First-principles data

H-Si(111) surface with each top Si atom singly terminated, etch step (*Si)GeH(OH)2 + HCl(g) → *SiH + GeHCl(OH)2(g) (HCl breaking the last Ge-Si back bond), 1.15 nm² surface cell; HSE06-D3(BJ)//r2SCAN+rVV10 (remark: its k-points omit Γ, so the gap may be too wide); E_LUMO − E_vac of the slab (after the step, any gaseous product desorbed): -3.42 eV
α-cristobalite SiO2(101) with 4.9 Si-H per nm², etch step (*O)3SiH + HF(g) + H2O(g) → (*O)3SiF + H2(g) + H2O(g) (HF replacing H, with H2O as the proton's relay), 1.63 nm² surface cell; HSE06-D3(BJ)//r2SCAN+rVV10; E_LUMO − E_vac of the slab (after the step, any gaseous product desorbed): -0.63 eV